Simulation summary

| Crystal | Symmetry | Method | Result |
|---|---|---|---|
| BO3RbSr | P63/mmc, No. 194 | r²SCAN | CBM effective mass 0.50 m₀ |
| Ta-Cr-Al compound TaCrAl | Amm2, No. 38 | r²SCAN | C44 123 GPa; C55 84.2 GPa; C66 78.5 GPa |
| ZrNiAl4 | Cmcm | r²SCAN | Drude plasma energy ħΩ_p 3.24 eV; root-mean-square Fermi velocity 4.56 ×10⁵ m/s; ρ0 × λ 23.8 ×10⁻¹⁶ Ω m²; smallest intraband plasma frequency 3.02 eV; ωp,max 3.37 eV; product of resistivity and electron mean free path along the most favourable axis 20.8 ×10⁻¹⁶ Ω m² |
| Ba-Zn-Ga compound BaZnGa6 | P4/mmm, No. 123 | r²SCAN | hyperbolic spectral bandwidth Δ(ħω) 0.00 eV; mean ε2 over 800–2500 nm (interband only, no Drude term) 45 |
| Mn-Pd-Ag compound Mn4Pd5Ag | Pmmm, No. 47 | r²SCAN | modulus of rigidity 63.1 GPa; elastic modulus (E) 165 GPa; Poisson coefficient 0.30; mass density 9.51 g/cm^3; hydrostatic bulk modulus 140 GPa; elastic anisotropy index Aᵁ 1.1 |
| NbO4Sb | P-1, No. 2 | r²SCAN | bulk modulus 64 GPa |
| rubidium europium magnesium antimonide (Rb2EuMgSb2) | P-4m2, No. 115 | r²SCAN+rVV10 | net magnetic moment μ 0.00 Bohr magnetons per atom |
| MgCo2IrC | P4/mmm | r²SCAN | density of states at the Fermi level with spin-orbit coupling 0.29 per eV per atom; atomization energy per atom with SOC 5.04 eV atom⁻¹ |
| LaGaAl3 | I4mm | r²SCAN | mean atoms-in-molecules (AIM) basin volume for La 23.6 Å³; mean atoms-in-molecules (AIM) basin volume for Ga 28.2 Å³; mean atoms-in-molecules (AIM) basin volume for Al 17.2 Å³ |
| L12 TiIr3 | Pm-3m | r²SCAN | imaginary dielectric function ε2 (interband only) at 0.5 eV 39; imaginary dielectric function ε2 (interband only) at 0.75 eV 28; imaginary dielectric function ε2 (interband only) at 1 eV 27; imaginary dielectric function ε2 (interband only) at 1.25 eV 42; imaginary dielectric function ε2 (interband only) at 1.5 eV 22; imaginary dielectric function ε2 (interband only) at 2 eV 37 |
| YRuIrGe2 | I-4m2 | r²SCAN | formation enthalpy -0.80 eV atom⁻¹ |
| C2Ca2I | P-1, No. 2 | r²SCAN | Drude plasma energy ħΩ_p 1.87 eV; root-mean-square Fermi velocity 3.54 ×10⁵ m/s; ρ0 × λ 52.3 ×10⁻¹⁶ Ω m²; smallest intraband plasma frequency 0.81 eV; ωp,max 2.40 eV; product of resistivity and electron mean free path along the most favourable axis 29.7 ×10⁻¹⁶ Ω m² |
| rubidium sodium bismuth oxide (RbNa6BiO6) | R-3m, No. 166 | r²SCAN | minimum bismuth–oxygen bond distance d_min 2.17 Å; minimum sodium–oxygen bond distance d_min 2.27 Å; minimum rubidium–oxygen bond distance d_min 3.25 Å |
| Zr2CuAg | Pmma | r²SCAN | mean ε2 over 800–2500 nm (interband only, no Drude term) 18 |
| Mn-Co-Rh compound Mn2CoRh | Imm2, No. 44 | r²SCAN | number of electrons in occupied 3d states per Mn atom 5.6; DOS-weighted average of E − EF over occupied Mn 3d states -2.91 eV; number of electrons in occupied 3d states per Co atom 7.8; DOS-weighted average of E − EF over occupied Co 3d states -2.38 eV; number of electrons in occupied 4d states per Rh atom 8.5; DOS-weighted average of E − EF over occupied Rh 4d states -3.03 eV |
| Ge2La3Si2 | C2/m, No. 12 | r²SCAN | number of electrons in occupied 5d states per La atom 2.2; DOS-weighted average of E − EF over occupied La 5d states -2.23 eV; number of electrons in occupied 4f states per La atom 0.2; DOS-weighted average of E − EF over occupied La 4f states -1.48 eV; number of electrons in occupied 4s states per Ge atom 1.3; DOS-weighted average of E − EF over occupied Ge 4s states -8.28 eV |
| Ce3(BO3)2Cl3 | P63/m | r²SCAN+U shifted to the HSE06 gap | ordinary index no at 589 nm (E ⊥ c) 1.86; RI at 589 nm (along c) 1.83 |
| lithium protactinium tin selenide (LiPaSnSe4) | Imma, No. 74 | r²SCAN+rVV10 | minimum lithium–selenium bond distance d_min 2.63 Å; minimum protactinium–selenium bond distance d_min 2.71 Å; minimum tin–selenium bond distance d_min 2.94 Å |
| Ho-Pt-Al compound HoPtAl | Pnma, No. 62 | r²SCAN | imaginary dielectric function ε2 (interband only) at 3 eV 12; imaginary dielectric function ε2 (interband only) at 5 eV 6.7 |
| ordered CsSn0.25Ge0.75Cl3 | Im-3m, No. 229 | r²SCAN+rVV10 | density of states effective mass for electrons 0.93 m₀; 300 K effective density of conduction-band states NC 2.3e+19 per cm³; spacing of the two lowest CBs 0.00 eV; effective mass of holes 0.088 m₀; density-of-states mass md* for holes 0.081 m₀; effective density of states for holes at T = 300 K 5.8e+17 per cm³ |
| C18H28N4O2S2Si | P-1, No. 2 | r²SCAN+rVV10 | CBM effective mass 8.60 m₀ |
| zirconium silver boride (ZrAgB) | P-3m1, No. 164 | r²SCAN | Fermi-level density of states 0.38 per eV per atom |
| Ca2I2S | R-3m, No. 166 | r²SCAN+rVV10 | density of states effective mass for electrons 2.6 m₀; 300 K effective density of conduction-band states NC 1.1e+20 per cm³; spacing of the two lowest CBs 1.67 eV; effective mass of holes 1.0 m₀; density-of-states mass md* for holes 1.9 m₀; effective density of states for holes at T = 300 K 6.5e+19 per cm³ |
| rubidium lanthanum bismuth selenide (Rb3La2BiSe6) | C2/m, No. 12 | r²SCAN+rVV10 | mean energy of the filled bismuth 6s states measured from the valence band edge -9.59 eV; number of electrons in occupied 6p states per Bi atom 2.2; number of electrons in occupied 4p states per Se atom 4.9; mean energy of the filled selenium 4p states measured from the valence band edge -1.07 eV |